First-principles data

Compound & Case & Functional & Remark & q(EF = E_VBM), GaN [e] & Most stable defect charge when the Fermi energy is at the bottom of the GaN conduction band [e] \\
\hline
C substituting for N near the interface of Al₂O₃ on GaN(0001) & 1.5 Å into the GaN from interface 1, the Ga face, (0001), of GaN against Al2O3 & HSE06 & one site in one model; shallow levels aren't counted; includes a wider rearrangement of the stack; its depth differs with its charge & 4 & -1 \\
Si dangling bond (backed by three N) with the Si replaced by P, near the interface of Si₃N₄ on the polar faces of GaN & 5.1 Å into the amorphous Si3N4 from interface 2, the N face, (000-1), of GaN against Si3N4 & HSE06 & one site in one model; shallow levels aren't counted; the defect moves or rebonds away from this site & 2 & 0.00 \\